First-principles data

We ran r²SCAN+U+rVV10 on BFeO4Sn (Pnma) and found that its ρ is 4.82 g/cm³ and its energy above the lowest-energy combination of other phases is 62 meV atom⁻¹.